formula & space group & system & method & defect's classical barrier to capture [eV] & peak energy of the emission [eV] & defect's formation energy in mid-gap, under the growth that favours it [eV] \\
\hline
pre-perovskite PbTiO$_{3}$ & No. 87 & substitutional Al impurity at the Ti site & the study of a defect (r2SCAN, against HSE06's band edges, with one trapped carrier's self-interaction removed) & 0.59 & 1.59 & 0.26 \\